Relaxed structures from a DFT study of SiHCl3 adsorbed on Si-terminated Mo3Si(110) precovered with 17.7 Mo per nm²

They can include metastable forms and reference structures, such as a clean host or a free molecule. Learned potentials proposed many of the starting structures, and made any amorphous part.

A slab (Cl3HMo72Si25), relaxed in rev-vdW-DF2 with the first 32 atoms held:
101
Lattice="11.9807 0 0 -3.9936 11.2955 0 0 0 27.5" pbc="T T F"
Si 5.99 0 6
Si 9.984 1.412 6
Si 1.997 2.824 6
Si 5.99 4.236 6
Si -1.997 5.648 6
Si 1.997 7.06 6
Si 5.99 8.472 6
Si -1.997 9.884 6
Mo 0.499 0.706 6.865
Mo 3.494 0.706 6.865
Mo -0.499 3.53 6.865
Mo 8.486 3.53 6.865
Mo 4.493 6.354 6.865
Mo 7.488 6.354 6.865
Mo 0.499 9.178 6.865
Mo 3.494 9.178 6.865
Mo 7.987 0.706 7.729
Mo 5.99 2.118 7.729
Mo 3.994 3.53 7.729
Mo 1.997 4.942 7.729
Mo 0 6.354 7.729
Mo -1.997 7.766 7.729
Mo 7.987 9.178 7.729
Mo 5.99 10.589 7.729
Mo 1.498 2.118 8.594
Mo 10.483 2.118 8.594
Mo 6.489 4.942 8.594
Mo 9.485 4.942 8.594
Mo 2.496 7.766 8.594
Mo 5.491 7.766 8.594
Mo -1.498 10.589 8.594
Mo 1.498 10.589 8.594
Si 0.004 0.005 9.432
Si 3.987 1.397 9.43
Si 7.994 2.83 9.431
Si -0.014 4.223 9.428
Si 4.005 5.655 9.432
Si 7.976 7.05 9.43
Si 0.006 8.486 9.426
Si 3.988 9.876 9.426
Mo 6.51 0.735 10.333
Mo 9.466 0.682 10.329
Mo 5.477 3.494 10.322
Mo 2.512 3.553 10.327
Mo 1.479 6.331 10.315
Mo -1.482 6.386 10.321
Mo -2.519 9.148 10.328
Mo 6.505 9.207 10.336
Mo 1.986 0.704 11.173
Mo -0.004 2.111 11.18
Mo 9.978 3.523 11.187
Mo 7.988 4.934 11.186
Mo 5.995 6.352 11.19
Mo 3.993 7.77 11.178
Mo 1.996 9.185 11.175
Mo -0.005 10.588 11.184
Mo 4.457 2.075 12.046
Mo 0.473 4.915 12.026
Mo 3.53 4.972 12.031
Mo 8.46 7.71 12.045
Mo -0.472 7.805 12.034
Mo 4.457 10.563 12.04
Mo 7.523 2.158 12.056
Mo 7.518 10.62 12.074
Si 10.001 1.4 12.9
Si 1.988 2.799 12.861
Si 6.003 4.236 12.861
Si 9.964 5.643 12.87
Si 2.016 7.088 12.857
Si 5.966 8.454 12.88
Si -1.991 9.897 12.883
Si 1.98 11.286 12.883
Mo 3.434 0.665 13.903
Mo 0.58 0.776 13.906
Mo -0.54 3.494 13.852
Mo 8.503 3.564 13.943
Mo 7.456 6.321 13.924
Mo 4.531 6.404 13.885
Mo 0.562 9.205 13.892
Mo 3.466 9.174 13.891
Mo 2.001 4.955 14.444
Mo 7.979 0.735 14.495
Mo 5.97 2.089 14.473
Mo 3.982 3.527 14.465
Mo 0.006 6.358 14.451
Mo -1.949 7.798 14.475
Mo 7.976 9.128 14.498
Mo 5.975 10.589 14.519
Mo 1.466 2.507 15.441
Mo 6.339 4.759 15.36
Mo 9.644 5.083 15.378
Mo 2.494 7.553 15.411
Mo 10.441 2.002 15.453
Mo 5.443 7.96 15.456
Mo -1.508 10.318 15.466
Mo 1.448 10.793 15.452
Si 7.931 11.024 16.179
Cl -0.097 2.849 17.353
Cl 3.954 7.71 17.403
Cl -0.006 10.512 17.415
H -3.961 11.223 17.663

A slab (Cl3HMo72Si25), relaxed in rev-vdW-DF2 with the first 32 atoms held:
101
Lattice="11.9807 0 0 -3.9936 11.2955 0 0 0 27.5" pbc="T T F"
Si 5.99 0 6
Si 9.984 1.412 6
Si 1.997 2.824 6
Si 5.99 4.236 6
Si -1.997 5.648 6
Si 1.997 7.06 6
Si 5.99 8.472 6
Si -1.997 9.884 6
Mo 0.499 0.706 6.865
Mo 3.494 0.706 6.865
Mo -0.499 3.53 6.865
Mo 8.486 3.53 6.865
Mo 4.493 6.354 6.865
Mo 7.488 6.354 6.865
Mo 0.499 9.178 6.865
Mo 3.494 9.178 6.865
Mo 7.987 0.706 7.729
Mo 5.99 2.118 7.729
Mo 3.994 3.53 7.729
Mo 1.997 4.942 7.729
Mo 0 6.354 7.729
Mo -1.997 7.766 7.729
Mo 7.987 9.178 7.729
Mo 5.99 10.589 7.729
Mo 1.498 2.118 8.594
Mo 10.483 2.118 8.594
Mo 6.489 4.942 8.594
Mo 9.485 4.942 8.594
Mo 2.496 7.766 8.594
Mo 5.491 7.766 8.594
Mo -1.498 10.589 8.594
Mo 1.498 10.589 8.594
Si 0.004 0.016 9.436
Si 3.99 1.406 9.434
Si 7.99 2.833 9.428
Si -0.008 4.22 9.43
Si 4.001 5.653 9.429
Si 7.975 7.042 9.432
Si 0.012 8.485 9.426
Si 3.984 9.873 9.429
Mo 6.512 0.734 10.33
Mo 9.46 0.683 10.323
Mo 5.473 3.499 10.336
Mo 2.518 3.554 10.329
Mo 1.479 6.319 10.326
Mo -1.474 6.382 10.318
Mo -2.516 9.156 10.311
Mo 6.505 9.205 10.328
Mo 2.004 0.713 11.19
Mo -0.001 2.122 11.195
Mo 9.976 3.526 11.184
Mo 7.978 4.926 11.187
Mo 5.982 6.342 11.188
Mo 3.996 7.757 11.171
Mo 1.997 9.172 11.178
Mo 0.009 10.601 11.182
Mo 0.459 4.902 12.043
Mo 8.469 7.732 12.024
Mo -0.471 7.808 12.031
Mo 4.468 10.544 12.045
Mo 7.514 10.634 12.042
Mo 4.477 2.078 12.071
Mo 7.521 2.156 12.052
Mo 3.506 4.971 12.065
Si -1.981 9.906 12.844
Si 9.985 1.423 12.869
Si 1.997 2.799 12.878
Si 5.973 4.236 12.904
Si 9.982 5.629 12.855
Si 2.018 7.083 12.877
Si 5.973 8.457 12.861
Si 2.001 11.274 12.884
Mo 7.461 6.294 13.836
Mo 3.489 0.676 13.919
Mo 0.534 0.755 13.915
Mo -0.546 3.513 13.916
Mo 8.495 3.565 13.94
Mo 4.537 6.44 13.875
Mo 3.493 9.122 13.895
Mo 0.52 9.259 13.889
Mo -2.001 7.756 14.444
Mo 7.989 9.171 14.445
Mo 7.982 0.683 14.484
Mo 6.032 2.08 14.505
Mo 1.952 4.926 14.49
Mo 0.022 6.433 14.462
Mo 6.001 10.571 14.473
Mo 4 3.562 14.558
Mo -1.624 10.408 15.344
Mo 10.383 1.927 15.367
Mo 1.554 2.286 15.386
Mo 9.553 5.156 15.366
Mo 5.833 7.842 15.437
Mo 6.352 4.922 15.476
Mo 2.279 7.652 15.466
Mo 1.729 10.576 15.471
H 5.384 3.169 15.93
Si 3.669 5.579 16.223
Cl 6.778 6.538 17.341
Cl 1.963 9.13 17.426
Cl 3.738 5.207 18.301

A slab (Cl3HMo72Si25), relaxed in rev-vdW-DF2 with the first 32 atoms held:
101
Lattice="11.9807 0 0 -3.9936 11.2955 0 0 0 27.5" pbc="T T F"
Si 5.99 0 6
Si 9.984 1.412 6
Si 1.997 2.824 6
Si 5.99 4.236 6
Si -1.997 5.648 6
Si 1.997 7.06 6
Si 5.99 8.472 6
Si -1.997 9.884 6
Mo 0.499 0.706 6.865
Mo 3.494 0.706 6.865
Mo -0.499 3.53 6.865
Mo 8.486 3.53 6.865
Mo 4.493 6.354 6.865
Mo 7.488 6.354 6.865
Mo 0.499 9.178 6.865
Mo 3.494 9.178 6.865
Mo 7.987 0.706 7.729
Mo 5.99 2.118 7.729
Mo 3.994 3.53 7.729
Mo 1.997 4.942 7.729
Mo 0 6.354 7.729
Mo -1.997 7.766 7.729
Mo 7.987 9.178 7.729
Mo 5.99 10.589 7.729
Mo 1.498 2.118 8.594
Mo 10.483 2.118 8.594
Mo 6.489 4.942 8.594
Mo 9.485 4.942 8.594
Mo 2.496 7.766 8.594
Mo 5.491 7.766 8.594
Mo -1.498 10.589 8.594
Mo 1.498 10.589 8.594
Si 0.01 0.014 9.436
Si 3.988 1.401 9.435
Si 7.994 2.837 9.432
Si -0.008 4.227 9.435
Si 3.998 5.654 9.429
Si 7.985 7.047 9.426
Si 0.01 8.482 9.433
Si 3.983 9.878 9.426
Mo 6.504 0.74 10.334
Mo 9.461 0.686 10.319
Mo 2.507 3.545 10.326
Mo 5.468 3.503 10.333
Mo 1.48 6.323 10.333
Mo -1.47 6.378 10.334
Mo -2.507 9.149 10.319
Mo 6.507 9.202 10.32
Mo 2.006 0.715 11.2
Mo 0.005 2.129 11.2
Mo 9.993 3.537 11.19
Mo 7.985 4.942 11.178
Mo 5.99 6.352 11.167
Mo 3.992 7.765 11.167
Mo 1.998 9.176 11.178
Mo 0.004 10.6 11.19
Mo 7.521 2.165 12.047
Mo 3.493 4.94 12.038
Mo 8.461 7.731 12.038
Mo -0.466 7.813 12.047
Mo 4.468 10.554 12.037
Mo 7.516 10.629 12.024
Mo 4.471 2.091 12.072
Mo 0.482 4.912 12.071
Si 9.988 1.43 12.86
Si 1.993 2.819 12.92
Si 6.019 4.256 12.894
Si 9.982 5.638 12.882
Si 2.006 7.094 12.894
Si 5.997 8.481 12.853
Si -1.982 9.893 12.861
Si 1.987 11.29 12.882
Mo 4.53 6.406 13.737
Mo 0.513 0.726 13.885
Mo 3.491 0.689 13.937
Mo -0.514 3.522 13.936
Mo 8.552 3.571 13.899
Mo 7.44 6.33 13.885
Mo 3.488 9.125 13.886
Mo 0.516 9.253 13.9
Mo 7.972 0.684 14.469
Mo 6.034 2.147 14.495
Mo 0.012 6.404 14.494
Mo -2.012 7.746 14.47
Mo 7.975 9.191 14.465
Mo 6.008 10.585 14.464
Mo 4.051 3.574 14.569
Mo 2.019 5.011 14.569
Mo 10.413 1.911 15.36
Mo 1.55 2.192 15.405
Mo 9.435 5.181 15.443
Mo 5.522 7.809 15.367
Mo -1.669 10.453 15.36
Mo 1.739 10.624 15.444
Mo 6.434 4.826 15.495
Mo 2.407 7.674 15.494
H 2.65 3.748 15.899
Si 4.067 5.749 16.298
Cl 7.997 4.978 17.413
Cl 2.032 9.2 17.413
Cl 3.662 5.175 18.314

A slab (Cl3HMo72Si25), relaxed in rev-vdW-DF2 with the first 32 atoms held:
101
Lattice="11.9807 0 0 -3.9936 11.2955 0 0 0 27.5" pbc="T T F"
Si 5.99 0 6
Si 9.984 1.412 6
Si 1.997 2.824 6
Si 5.99 4.236 6
Si -1.997 5.648 6
Si 1.997 7.06 6
Si 5.99 8.472 6
Si -1.997 9.884 6
Mo 0.499 0.706 6.865
Mo 3.494 0.706 6.865
Mo -0.499 3.53 6.865
Mo 8.486 3.53 6.865
Mo 4.493 6.354 6.865
Mo 7.488 6.354 6.865
Mo 0.499 9.178 6.865
Mo 3.494 9.178 6.865
Mo 7.987 0.706 7.729
Mo 5.99 2.118 7.729
Mo 3.994 3.53 7.729
Mo 1.997 4.942 7.729
Mo 0 6.354 7.729
Mo -1.997 7.766 7.729
Mo 7.987 9.178 7.729
Mo 5.99 10.589 7.729
Mo 1.498 2.118 8.594
Mo 10.483 2.118 8.594
Mo 6.489 4.942 8.594
Mo 9.485 4.942 8.594
Mo 2.496 7.766 8.594
Mo 5.491 7.766 8.594
Mo -1.498 10.589 8.594
Mo 1.498 10.589 8.594
Si 0.009 0.012 9.431
Si 3.983 1.399 9.431
Si 7.997 2.837 9.431
Si -0.009 4.223 9.432
Si 4.002 5.661 9.433
Si 7.977 7.048 9.433
Si 0.01 8.484 9.431
Si 3.986 9.87 9.432
Mo 6.511 0.736 10.32
Mo 9.463 0.675 10.323
Mo 5.47 3.499 10.321
Mo 2.517 3.561 10.322
Mo 1.474 6.321 10.323
Mo -1.477 6.384 10.32
Mo -2.517 9.147 10.322
Mo 6.515 9.211 10.324
Mo 1.997 0.703 11.184
Mo 0.001 2.116 11.181
Mo 9.984 3.534 11.185
Mo 7.988 4.943 11.187
Mo 5.99 6.353 11.188
Mo 3.994 7.765 11.187
Mo 1.998 9.178 11.186
Mo 0 10.587 11.188
Mo 7.516 2.16 12.049
Mo 4.46 2.076 12.052
Mo 0.462 4.891 12.059
Mo 3.525 4.987 12.055
Mo 8.457 7.726 12.055
Mo -0.468 7.804 12.051
Mo 4.462 10.544 12.053
Mo 7.525 10.642 12.062
Si 9.999 1.427 12.845
Si 1.981 2.812 12.846
Si 5.999 4.247 12.859
Si 9.98 5.633 12.862
Si 2.004 7.064 12.857
Si 5.985 8.465 12.857
Si -1.993 9.901 12.859
Si 1.987 11.285 12.859
Mo 3.459 0.662 13.912
Mo 0.537 0.765 13.945
Mo -0.539 3.473 13.94
Mo 8.515 3.575 13.908
Mo 7.455 6.317 13.91
Mo 4.522 6.399 13.915
Mo 3.466 9.131 13.911
Mo 0.537 9.212 13.906
Mo 7.987 0.707 14.468
Mo 5.99 2.115 14.472
Mo 3.999 3.529 14.473
Mo 1.99 4.929 14.471
Mo 0 6.345 14.476
Mo -1.989 7.769 14.471
Mo 7.987 9.189 14.481
Mo 6.002 10.593 14.472
Mo 10.269 1.939 15.397
Mo 1.679 2.316 15.401
Mo 6.377 4.769 15.364
Mo 9.567 5.141 15.364
Mo 2.373 7.59 15.361
Mo 5.627 7.936 15.363
Mo -1.555 10.358 15.364
Mo 1.605 10.759 15.362
H 7.801 10.96 17.361
Cl 1.778 1.809 17.904
Cl 10.435 2.256 17.92
Si -0.047 0.812 18.296
Cl -0.067 0.363 20.3
